r2SCAN+rVV10 run on (110) surface of molybdenum with a 2×1 superstructure of oxygen in threefold hollows at half-monolayer coverage, Ru atom (in C8H8O2Ru; bonded to 4 C, and to O and 3 Mo of the surface) of reacted tricarbonyl(1,3-cyclohexadiene)ruthenium (split into C8H8O2Ru (on Mo and O) and CO (on Mo)), coverage 0.89 per nm² (remark: other products may be lower) finished: shortest bond length Ru-C = 1.84 Å, longest bond length Ru-C = 2.24 Å, bond length Ru-O (to the surface) = 2.20 Å, shortest bond length Ru-Mo (to the surface) = 2.65 Å, longest bond length Ru-Mo (to the surface) = 3.39 Å, height above the adsorbate-free surface's top heavy atom = 1.3 Å
r2SCAN+rVV10 run on clean Ru(0001) surface, Ru atom (in C8H10O2Ru; bonded to 6 C, and to 2 Ru of the surface) of the adsorbed product of the step Ru(dmbd)(CO)3 → Ru(dmbd)(CO)2* + CO* (dmbd = 2,3-dimethylbutadiene), coverage 0.99 per nm² (remark: the product may have lower forms) finished: shortest bond length Ru-C = 2.00 Å, longest bond length Ru-C = 2.30 Å, shortest bond length Ru-Ru (to the surface) = 2.55 Å, longest bond length Ru-Ru (to the surface) = 2.61 Å, height above the adsorbate-free surface's top heavy atom = 2.1 Å
r2SCAN+rVV10 run on bare RuAl(110), Ru atom (bonded to 6 C, and to Al of the surface) of intact adsorbed (benzene)(1,3-cyclohexadiene)ruthenium, coverage 1.00 per nm² (remark: partly dissociated, with a bond stretched by over 18%; at best metastable, as a reacted form is lower) finished: shortest bond length Ru-C = 2.10 Å, longest bond length Ru-C = 2.28 Å, bond length Ru-Al (to the surface) = 2.36 Å, height above the adsorbate-free surface's top heavy atom = 2.1 Å